Simulation summary

According to VASP (PBEsol with hybrid band edges), GaSe, doped with 10^17.5 cm⁻³ Cd, grown at 700 °C with anion share 1 has a log10 of the hole concentration in cm⁻³ of 16.52, a log10 concentration at the solubility limit (at./cm³) of 17.09 and a dopant supersaturation of 0.151 eV.